At the r²SCAN level, a Zn atom (bonded to 4 O; 2.64 Å from the defect) at interstitial H (charge +1; as a hydroxyl; nearest metals Zn at 2.6 Å, Zn at 2.6 Å, Zn at 2.7 Å, Zn at 3.1 Å and Ga at 3.4 Å) in amorphous oxide of Ga and Zn in the atomic ratio 1:5 (remark: not checked against measurements; a learned potential made the glass; includes a lasting rearrangement of the glass; without the cell's charged background, about 0.2 eV higher per unit of positive charge; with the core hole its sign may differ) shows an initial-state ΔBE(Zn 1s) vs. the Zn mean in the defect-free film of 0.07 eV and an initial-state contribution to the Zn 1s binding energy shift, referenced to the same atom with no defect present of 0.07 eV.
At the LAK on r²SCAN geometries level, Nb-substituted rutile GeO₂ (P42/mnm) ([Nb] = 7.5×10²⁰ cm⁻³, 2.08% of Ge sites) (neutral dopants in a periodic supercell, undoped r2SCAN lattice parameters, without SOC) (remark: not checked against measurements) shows an average energy of the spin-minority Nb d-derived level within the conduction band, referenced to the valence-band maximum of 4.69 eV, a minimum energy of the minority-spin Nb d band within the conduction band, measured from the valence-band edge of 4.42 eV, a top of the spin-minority Nb d states lying in the conduction band relative to the valence band maximum of 4.93 eV, a minority-spin Nb d-level occupancy in the CB of 0.0 % and a fraction of the minority-spin Nb d conduction-band state localized on Nb of 66 %.
At the RPBE//r²SCAN+rVV10 level, the removal of one surface atom as AsCl3(g) on Cl-adsorbed In₀.₅Ga₀.₅As(110) (θ = 5.5 Cl/nm², initially adsorbate-free surface) (1.46 nm² surface cell) (remark: not checked against measurements; a rebuilt layer, which a real surface needn't reach; an upper bound; the alloy is an ordered stand-in) shows a lowest removal energy found among the sites, with any ligands supplied by the surface of 2.20 eV.
At the HSE level, Mn_Sn in rutile SnO₂ (charge +1, spin 2, about C2v symmetry, nucleus: Mn with 6 O at 1.85 to 2.05 Å, part of the defect and with the most spin) (remark: not checked against measurements) shows a ⁵⁵Mn NQCC (eQV_zz/h) of 15.2 MHz and an EFG asymmetry parameter η of 0.82.